r²SCAN+rVV10 predicts that indium incorporated on the mercury sublattice in ordered Mg0.5Hg0.5Te in Pmn21 (1-in-8 replacement) has a calculated largest spacing between adjacent energy levels near the Fermi level of 1.006 eV and a calculated gap between the highest occupied and lowest unoccupied levels of 0.000 eV.

PET-OMat-S (machine-learned potential) predicts that AgZnTe2(110) surface in I-42d (d_slab = 4.4 Å) has a surface energy per unit area of 0.20 J/m^2.